DFT results

Cs2HgPbCl6 (space group Fm-3m)
functional: PET-MAD-S 1.6 (machine-learned potential)
remark: without LO-TO splitting
top zone-centre optical mode: 276 cm^-1

Hf5Ta3V4 intermetallic (space group I4mm)
functional: PET-OMat-S (machine-learned potential)
ΔE_f: 0.12 eV/atom

In4N3Sb (space group Pm)
functional: GFN1-xTB (tight binding)
remark: doubtful: it relaxed to a cell whose proportions differ from the given one's by over 8%
V/N: 19.4 A^3/atom

CdCN2 (space group R-3m), +2.4% shear strain between [11-20] and [1-100]
functional: DFT-r2SCAN
mean NN distance: 1.511 Å
shortest center-to-vertex distance in the N coordination polyhedron: 1.228 Å
maximum distance from N to its first-shell neighbors: 1.228 Å

In2SnGeTe6 (space group P31m)
functional: r²SCAN+D3(BJ)
remark: doubtful
harmonic mean of the directional hole effective masses: 0.628 mₑ

calcium palladium oxide CaPdO3 (space group Cmcm)
functional: PET-OMAD-S (machine-learned potential)
remark: without LO-TO splitting
top zone-centre optical mode: 624 cm^-1

Ba2SnF6 (space group Immm)
functional: r²SCAN+rVV10
conduction-band effective mass: 0.93 mₑ

KHg2InSe4 (space group I222)
functional: PBEsol+D3
V/N: 28.2 A^3/atom